First-principles data

Q: What does DFT-r2SCAN give for ordered CaZnSi0.75Ge0.25 (space group No. 44)?
A: The volume per atom is 21.2 A^3/atom.

Task: estimate the DFT (LDA) result for Zr3AgZn2 (space group No. 123) (remark: doubtful: it relaxed to a cell whose proportions differ from the given one's by over 8%).
Answer: volume per atom 17.6 A^3/atom

Q: What does DFT-PBEsol give for GaNbO4 (space group No. 82)?
A: The E_form is -2.29 eV/atom.

Task: estimate the LAK result for PtCoO2 delafossite (under 10 GPa pressure).
Answer: electronic DOS in a window of about ±0.2 eV centered on the Fermi energy 0.112 states/eV per atom